First-principles data

Cd (elemental cadmium) [No. 194], I3 (T2) fault on the (0001) plane by DFT-r2SCAN (remark: not checked against measurements) → fault energy 51.4 mJ/m², fault energy before relaxation 48.8 mJ/m²
Ru(0001) with 6.0 Cl per nm² on its terrace, etch step *RuCl3 + *Cl → RuCl4(g) (the Ru is an adatom, and takes Cl from the terrace), 1.01 nm² cell by RPBE//r2SCAN+rVV10 (remark: not checked against measurements; a structure isn't fully relaxed; the open-shell product is less sure) → overall barrier (largest rise from any state to a later one, desorption included) 2.40 eV
(-111)-oriented monoclinic HfO<sub>2</sub> after surface hydroxylation (2.3 × 10¹⁴ terminal and 2.3 × 10¹⁴ bridging OH groups/cm²), surface Hf atom (bonded to 6 O, and to F of the adsorbate; 1.6 Å below the adsorbate-free surface's top heavy atom; one of 2 alike) beside intact adsorbed MoF6, adsorbate coverage of 0.76 per nm² by r2SCAN ΔSCF on r2SCAN+rVV10 geometries (remark: its lab check passed, but had no case like this; partly dissociated, with a bond stretched by over 18%; less sure for a transition metal in a compound) → core-level Hf 4f7/2 binding-energy shift (relative to the substrate's own line) 0.27 eV, initial-state part of the Hf 4f7/2 shift (relative to the substrate's own line) 0.08 eV, final-state (screening) part of the Hf 4f7/2 shift (relative to the substrate's own line) 0.19 eV
Ga dangling bond (backed by three N) with added F near the interface of SiO2 on the polar faces of GaN, 0.7 Å into the GaN from its (0001) gallium-face interface with SiO<sub>2</sub> (interface 1) by HISS (remark: one site in one model; the site was built around H, so may be tight; a lower structure may be missing; not checked against measurements) → binding energy (positive if bound) relative to a free F atom (charge 0 before and after) 5.39 eV, binding energy (positive if bound) relative to a free F atom (Fermi level at the VBM of GaN) 1.91 eV, binding energy (positive if bound) relative to a free F atom (Fermi level at mid-gap of GaN) 3.94 eV, binding energy (positive if bound) relative to a free F atom (Fermi level at the CBM of GaN) 5.39 eV
gaseous Pd(allyl), name: (allyl)palladium by CCSD(T)//ωB97X-D3(BJ) (remark: not checked against measurements; spin-contaminated; lacks the spin-orbit correction) → vertical electron affinity 0.41 eV
dissociative electron ionisation of an isolated RuF3(OH) molecule into RuF3⁺, neutral OH and 2 outgoing electrons by ωB97M-V//ωB97X-D3(BJ) (remark: not checked against measurements; a ground state's spin is unsure) → thermochemical threshold energy at 0 K 13.24 eV
pristine TiN(100), surface Ti atom (bonded to 5 N, and to C of the adsorbate; 0.1 Å above the adsorbate-free surface's top heavy atom) beside intact adsorbed pyridine, adsorbate coverage of 0.86 per nm² by r2SCAN ΔSCF on r2SCAN+rVV10 geometries (remark: its lab check passed, but had no case like this) → core-level Ti 2p3/2 binding-energy shift (relative to the substrate's own line) 0.29 eV, initial-state part of the Ti 2p3/2 shift (relative to the substrate's own line) 0.29 eV, final-state (screening) part of the Ti 2p3/2 shift (relative to the substrate's own line) 0.00 eV
amorphous form of InGaZnO<sub>4</sub>, Zn atom (with a share of the trapped electrons; neighbours O at 2.01, 2.01 and 2.26 Å; nearest metal Zn at 2.44 Å; 2.42 Å from the defect) at an O vacancy (charge 0; the missing O was bonded to 1 Ga and 2 Zn; nearest metals Zn at 1.8 Å, Zn at 2.4 Å, Ga at 3.5 Å, Zn at 3.6 Å and Zn at 3.6 Å) by HSE06 ΔSCF on r2SCAN geometries (remark: not checked against measurements; a learned potential made the glass; it may ionize in a larger cell; includes a lasting rearrangement of the glass) → core-level Zn 2p binding-energy shift (relative to its element's mean in the defect-free film) -0.89 eV
carbon-depositing step CH<sub>3</sub>NC* → CH<sub>3</sub>N* + C* on the (321) face of molybdenum by harmonic transition-state theory on RPBE//rev-vdW-DF2 → log10 of the forward rate constant in s⁻¹ (200 °C) 4.5, log10 of the forward rate constant in s⁻¹ (300 °C) 6.0, log10 of the forward rate constant in s⁻¹ (400 °C) 7.1, log10 of the backward rate constant in s⁻¹ (300 °C, per site at unit coverages) 0.2
surface decomposition of SiFCH3* to SiCH3* + F* on the Si termination of Mo3Si(110) by harmonic transition-state theory on RPBE//rev-vdW-DF2 → log10 of the forward rate constant in s⁻¹ (200 °C) 7.3, log10 of the forward rate constant in s⁻¹ (300 °C) 8.2, log10 of the forward rate constant in s⁻¹ (400 °C) 8.8, log10 of the backward rate constant in s⁻¹ (300 °C, per site at unit coverages) 6.8
the aqueous cleavage of the Si-Ge bond of SiH2(GeH3)-GeH3 (a cluster model of SiGe) by HF2⁻ with NH4⁺, 3 further explicit waters, etchant at 1 mol/L, its parts already together, associative path by r2SCAN-D4/SMD//B3LYP-D4 (remark: this method missed its lab check; no saddle was found, so a constrained structure stands in for it) → Gibbs energy of the third transition state relative to the separated reactants (Si-F forms and H transfer, 25 °C) 86.7 kJ/mol
clean GaN(0001)-(2×2) surface with Ga adatoms, reaction GeH4(g) → GeH3* + H* (dissociative adsorption; GeH3 goes to the Ga rest atom and H to the Ga adatom) at an adatom and the nearest rest atom (bare Ga and bare Ga), periodic surface cell, 1.05 nm² by RPBE//r2SCAN+rVV10 (remark: not checked against measurements) → adsorption energy before reaction (negative if bound) 0.11 eV, reaction energy (from the separated reactants to the product) -0.85 eV